Compound; Space group; Functional; Result
Hf4Cr2CN5; P-3m1; HSE; maximum spin magnetic moment on a single atom 2.617 Bohr magnetons
LaYCu4O8; I-4, tetragonal; MACE-MPA-0 (machine-learned potential); "polycrystalline shear wave velocity 2.833 km/s; Debye temperature from elastic constants 416.8 K"